Q: What does r²SCAN give for Nd3Th4N7 (02-21) (space group R3, No. 146)?
A: The surface energy is 1.4 J/m2.

Task: estimate the r²SCAN result for the (001) surface of BaSbTe3 (space group P212121).
Answer: surface energy 0.3 J/m2